DFT results

formula	symmetry	case	theory	remark	result
ordered Hf0.5Ti0.5PdGe2	P4mm, tetragonal	-	DFT-LDA	-	D(E) averaged from about 0.2 eV below to about 0.2 eV above E_F 0.606 states/eV per atom
Ta7Co	Im-3m	-	r2SCAN meta-GGA	-	D(E) averaged from about 0.2 eV below to about 0.2 eV above E_F 0.997 states/eV per atom
hexagonal ZrO	P-62m, hexagonal	+1% isotropic strain within the (0001) plane	DFT (PBEsol)	-	D(E) averaged from about 0.2 eV below to about 0.2 eV above E_F 0.065 states/eV per atom; energy relative to the unstrained structure 2.592 meV/atom; average of the two in-plane principal stresses (tension taken as positive) 3.283 GPa
PdSiS4	P2/m	-	DFT-LDA	-	D(E) averaged from about 0.2 eV below to about 0.2 eV above E_F 0.087 states/eV per atom
PdAuSn6	R-3, rhombohedral	-	DFT-LDA	-	D(E) averaged from about 0.2 eV below to about 0.2 eV above E_F 0.441 states/eV per atom
Fe2Hf3Si4	C2/m, monoclinic	-	DFT (PBEsol)	-	D(E) averaged from about 0.2 eV below to about 0.2 eV above E_F 0.491 states/eV per atom
Mo2IrAg2Pt3	Pmm2, orthorhombic	uniaxial [001] strain of -1%	MS0	-	D(E) averaged from about 0.2 eV below to about 0.2 eV above E_F 0.900 states/eV per atom
Zr4GaSi	I422, tetragonal	pressure: 3 GPa	r2SCAN meta-GGA	-	D(E) averaged from about 0.2 eV below to about 0.2 eV above E_F 0.683 states/eV per atom
Ta2Ag3	I4/mmm	-	DFT-LDA	-	D(E) averaged from about 0.2 eV below to about 0.2 eV above E_F 0.801 states/eV per atom
cubic perovskite LaTiO3	-	-	DFT (PBEsol)	-	D(E) averaged from about 0.2 eV below to about 0.2 eV above E_F 0.385 states/eV per atom
TiPtGe	P4/nmm, tetragonal	+1.5% isotropic strain within the (001) plane	rMS-RPBEl	-	D(E) averaged from about 0.2 eV below to about 0.2 eV above E_F 0.324 states/eV per atom; energy relative to the unstrained structure 4.643 meV/atom; average of the two in-plane principal stresses (tension taken as positive) 2.760 GPa
Ag3Pd5	C2/m, monoclinic	C2/m site ordering, fraction of unlike pairs = 46%	r2SCAN+D3(BJ)	-	D(E) averaged from about 0.2 eV below to about 0.2 eV above E_F 0.783 states/eV per atom
Au2In2Sb	P3m1	at 2 GPa	BEEF-vdW	-	D(E) averaged from about 0.2 eV below to about 0.2 eV above E_F 0.426 states/eV per atom
Tl4IrS4	C2/m, monoclinic	-	optB88-vdW	-	D(E) averaged from about 0.2 eV below to about 0.2 eV above E_F 0.474 states/eV per atom
Nb5WV4	P4/mmm, tetragonal	-	r2SCAN meta-GGA	-	D(E) averaged from about 0.2 eV below to about 0.2 eV above E_F 1.565 states/eV per atom
Fe2Sn	P-3m1	-	DFT-LDA	-	D(E) averaged from about 0.2 eV below to about 0.2 eV above E_F 0.839 states/eV per atom; average electron speed at the Fermi level 3.410 10⁵ m/s; spin polarization near the Fermi level -35.20 %; largest single-site spin moment (m_max) 2.011 μ_B
Ti6RuBi	Pm-3, cubic	pressure: 6 GPa	DFT-LDA	doubtful: the average over energy may be far from the value at the Fermi level itself, and can even change the other way	D(E) averaged from about 0.2 eV below to about 0.2 eV above E_F 1.393 states/eV per atom
L12 Ni3Sn	Pm-3m, cubic	-0.5% isotropic strain within the (001) plane	optB88-vdW	doubtful: the average over energy may be far from the value at the Fermi level itself, and can even change the other way	D(E) averaged from about 0.2 eV below to about 0.2 eV above E_F 0.730 states/eV per atom
PtNi3Si2	P-6m2	at 3 GPa	TM	-	D(E) averaged from about 0.2 eV below to about 0.2 eV above E_F 0.543 states/eV per atom
Pd3SeS5	R3, rhombohedral	-1% isotropic strain within the (0001) plane	v2-sregTM	-	D(E) averaged from about 0.2 eV below to about 0.2 eV above E_F 0.284 states/eV per atom
NbMoAl6	P4/mmm, tetragonal	-	WC	-	D(E) averaged from about 0.2 eV below to about 0.2 eV above E_F 0.499 states/eV per atom
Hf2Ti2IrCu	P4/mmm, tetragonal	-3.6% isotropic strain within the (001) plane	WC	-	D(E) averaged from about 0.2 eV below to about 0.2 eV above E_F 0.567 states/eV per atom
BaYCuNiO5	P4mm, tetragonal	-	DFT (PBEsol)	-	D(E) averaged from about 0.2 eV below to about 0.2 eV above E_F 0.411 states/eV per atom
FePd2Co2Pt4	Cm, monoclinic	-	DFT-LDA	-	D(E) averaged from about 0.2 eV below to about 0.2 eV above E_F 1.079 states/eV per atom; spin polarization near the Fermi level -40.94 %; largest single-site spin moment (m_max) 2.988 μ_B